First-principles data

Within r2SCAN with spin–orbit coupling, C24H40N2Si2 (space group P-1) is found to have a SOC-corrected r2SCAN band gap of 3.57 eV.
HfThBa2O6 (space group I4/m, No. 87) was studied in r2SCAN with spin–orbit coupling, where its SOC-corrected r2SCAN band gap equals 4.45 eV.
K3TcO2C4N4 (space group P-1, No. 2) was studied in r2SCAN with spin–orbit coupling, where its SOC-corrected r2SCAN band gap equals 2.57 eV.
Within r2SCAN with spin–orbit coupling, InLaPo2 (space group Amm2, No. 38) is found to have a SOC-corrected r2SCAN band gap of 0.16 eV.
Within r2SCAN with spin–orbit coupling, RbBrCl3 (space group P1, No. 1) is found to have a SOC-corrected r2SCAN band gap of 2.52 eV.
Within r2SCAN with spin–orbit coupling, InSc2Na3S6 (space group C2/m, No. 12) is found to have a SOC-corrected r2SCAN band gap of 2.07 eV.
Within r2SCAN with spin–orbit coupling, K3NaOsO6 (space group R-3c) is found to have a SOC-corrected r2SCAN band gap of 1.63 eV.
Within r2SCAN with spin–orbit coupling, Ga4CdSb4S (space group R3m, No. 160) is found to have a SOC-corrected r2SCAN band gap of 0.22 eV.
Within r2SCAN with spin–orbit coupling, C11H9Cl2N3O (space group P-1, No. 2) is found to have a SOC-corrected r2SCAN band gap of 3.48 eV.
Within r2SCAN with spin–orbit coupling, Hf2ON2 (space group P1) is found to have a SOC-corrected r2SCAN band gap of 2.41 eV.
Within r2SCAN with spin–orbit coupling, C15H12N2O4S (space group P-1, No. 2) is found to have a SOC-corrected r2SCAN band gap of 1.80 eV.
Within r2SCAN with spin–orbit coupling, La2S3O12 (space group C2/c, No. 15) is found to have a SOC-corrected r2SCAN band gap of 5.12 eV.